DFT results

Within r²SCAN, Al at the (114)[1-10] Σ9 STGB of fcc Ir (0.8 solute atoms per nm²) (remark: this method missed its lab check; a lower structure may exist) is found to have a segregation energy at the most stable site, relative to the most stable site in bulk Ir (negative = bound) of -0.36 eV.
Within RPBE, lateral O diffusion within the coincidence-lattice interface of Ir(111) on N-terminated TiN(111) (matched at 16:13 surface cells, rotated by 13.9°, TiN strained by 0.8% and 0.8%) (remark: the same calculation in r2SCAN missed its lab check; an idealized interface; metastable, as the host can rebuild around the defect; some host atoms leave their sites in the lowest form) is found to have an E_seg relative to the most stable bulk Ir site (negative = bound) of -2.36 eV.